DFT results

Within DFT (r2SCAN), LaY2In (Immm) is found to have a λ at the reflectance dip of 420 nm and a dip reflectance of 51 %. Y3Mg3Pt2Cu (P-62m, No. 189) was studied in DFT (r2SCAN), where its λ at the reflectance dip equals 420 nm and its dip reflectance equals 45 %. Within DFT (r2SCAN), SrAgIn2 (R-3m, No. 166) is found to have a λ at the reflectance dip of 530 nm and a dip reflectance of 39 %. SrAgGa2Al (I-4m2, No. 119) was studied in DFT (r2SCAN), where its λ at the reflectance dip equals 740 nm and its dip reflectance equals 41 %. Within DFT (r2SCAN), YZnSi (I41md) is found to have a λ at the reflectance dip of 550 nm and a dip reflectance of 40 %. Ti2SiSb3 (P-4m2) was studied in DFT (r2SCAN), where its λ at the reflectance dip equals 410 nm and its dip reflectance equals 53 %. Within DFT (r2SCAN), Co2HfGe (Fm-3m, No. 225) is found to have a λ at the reflectance dip of 440 nm and a dip reflectance of 43 %. Within DFT (r2SCAN), Sc5TeSe4 (Immm) is found to have a λ at the reflectance dip of 480 nm and a dip reflectance of 5 %. BaInGa (P4/nmm, No. 129) was studied in DFT (r2SCAN), where its λ at the reflectance dip equals 410 nm and its dip reflectance equals 57 %. Within DFT (r2SCAN), Sc2PtGa3 (Pmm2, No. 25) is found to have a λ at the reflectance dip of 390 nm and a dip reflectance of 44 %. Within DFT (r2SCAN), GaOsO4 (I41md, No. 109) is found to have a λ at the reflectance dip of 500 nm and a dip reflectance of 10 %. Ca4MgZn5 (P4/mmm) was studied in DFT (r2SCAN), where its λ at the reflectance dip equals 570 nm and its dip reflectance equals 57 %. Within DFT (r2SCAN), NaAmO2 (I41/amd, No. 141) is found to have a λ at the reflectance dip of 680 nm and a dip reflectance of 0.0 %. Zr2FeAg (P4/mmm) was studied in DFT (r2SCAN), where its λ at the reflectance dip equals 390 nm and its dip reflectance equals 44 %. Within DFT (r2SCAN), Y2MgInC (P4/mmm, No. 123) is found to have a λ at the reflectance dip of 560 nm and a dip reflectance of 40 %. Li3AmP2 (P-3m1, No. 164) was studied in DFT (r2SCAN), where its λ at the reflectance dip equals 520 nm and its dip reflectance equals 22 %. Lu2ReC2 (Pnma) was studied in DFT (r2SCAN), where its λ at the reflectance dip equals 490 nm and its dip reflectance equals 41 %. TiNi2Cu2 (Immm) was studied in DFT (r2SCAN), where its λ at the reflectance dip equals 600 nm and its dip reflectance equals 54 %. Within r²SCAN+rVV10, Ba2GaAsN (P21/m) is found to have a λ at the reflectance dip of 640 nm and a dip reflectance of 25 %. Within DFT (r2SCAN), Mg2NiPd (P4/mmm, No. 123) is found to have a λ at the reflectance dip of 460 nm and a dip reflectance of 51 %. La2NiRhBi4 (P-4m2) was studied in r²SCAN+rVV10, where its λ at the reflectance dip equals 400 nm and its dip reflectance equals 39 %. Mn2RhZn (F-43m, No. 216) was studied in DFT (r2SCAN), where its λ at the reflectance dip equals 600 nm and its dip reflectance equals 51 %. Within DFT (r2SCAN), ErCoGa5 (P4/mmm) is found to have a λ at the reflectance dip of 620 nm and a dip reflectance of 51 %. Within r²SCAN+rVV10, BaLa3Se4 (Cmmm) is found to have a λ at the reflectance dip of 460 nm and a dip reflectance of 6 %.